DFT results

TASK gives SrAl2Te4 (P4/nbm) an average electron effective mass of 0.32 m_e. r²SCAN+D3(BJ) predicts that a nanosheet of Hf3TiS5Se3 (Cm) (1 layer) has an average electron effective mass of 0.59 m_e.